Computed values

| compound | symmetry | case | functional | result |
|---|---|---|---|---|
| In3Al2As5 | Imm2 | on the lattice of In3Al2P5 | DFT-r2SCAN | mean NN distance 2.428 Å; mean distance between the arsenic site and the 4 closest atoms 2.483 Å |
| monoclinic Li₂Se₂SnTe₂Zn | C2 | on the lattice of Li2CdSnSe2Te2 | DFT-r2SCAN | mean NN distance 2.602 Å; mean distance between the zinc site and the 4 closest atoms 2.628 Å |